First-principles data

| Formula | Space group | Method | Remark | Formation energy [eV/atom] |
|---|---|---|---|---|
| Pb4GeSe2Te3 | R3m | LDA | doubtful: it includes the strain energy of another functional's geometry | -0.36 |
| Li5LuF8 | I-4m2 | HSE06 | - | -3.35 |
| PtSnGe | F-43m | MS0 | - | -0.46 |
| CdBa2SbO6 | Fm-3m | WC | doubtful: it includes the strain energy of another functional's geometry | -1.94 |
| SnWS4 | P-6m2 | r2SCAN+D3(BJ) | - | -0.53 |
| Al2Co | Fm-3m | optB88-vdW | - | -0.38 |
| ordered HgS0.8Se0.2 | R3m | LDA | - | -0.26 |
| ScLu2AlO6 | C2/m | MACE-MPA-0 (machine-learned potential) | - | -3.55 |
| Mg2LaZn2 | I4/mmm | LDA | - | -0.21 |
| ordered Cd0.5Zn0.5GeSb2 | I-4 | TM | doubtful: it includes the strain energy of another functional's geometry | 0.10 |
| ZnPtPdSc | F-43m | LDA | - | -0.89 |
| IrAlCu6 | P4/mmm | PBEsol | - | -0.05 |
| Tl3OCl | C2/m | LDA | doubtful: it includes the strain energy of another functional's geometry | -0.77 |
| Sc3SeP2 | Immm | PET-OMat-S (machine-learned potential) | - | -1.61 |
| Ga7As4Sb3 | R3m | PBEsol | - | -0.20 |
| ordered Sn0.0625Ge0.75Si0.1875 | P3m1 | PET-MAD-S 1.6 (machine-learned potential) | - | 0.04 |
| WNbTa2Ge2Si6 | I4mm | r2SCAN+SOC | - | -0.29 |
| ordered Ta0.5Nb0.5RhPtZn | C222 | HSE06 | - | -0.76 |
| TaMo3 | Fm-3m | MS0 | - | -0.12 |
| PdRaBaO3 | C2/c | GAM | - | -1.59 |
| CuRh2Si | Fm-3m | PBEsol | - | -0.58 |
| V3HfS6 | R-3 | LAK | doubtful: it includes the strain energy of another functional's geometry | -1.11 |
| Ta4CN | I-4m2 | MS0 | - | -0.54 |
| HfZr2N | P6_3/mmc | HSE06 | - | -0.94 |
| Se2Cl | C2/m | rVV10 | - | -0.21 |
| VTl3Se3S | R3m | r2SCAN+SOC | - | -0.63 |
| ordered GaTe0.5Se0.5 | R3m | LDA | - | -0.40 |
| ordered Mg0.2Zn0.8Se0.6Te0.4 | R3m | HSE06 | doubtful: it includes the strain energy of another functional's geometry | -0.80 |
| Al6OsFe2Ti2Hf | Cm | MACE-MPA-0 (machine-learned potential) | - | -0.34 |
| ordered Mg0.75Cd0.125Zn0.125O | P4/mmm | HSE06 | - | -2.34 |
| Nb3C | Immm | PBEsol | - | -0.25 |
| V2ZrC2 | Immm | PBEsol | - | -0.71 |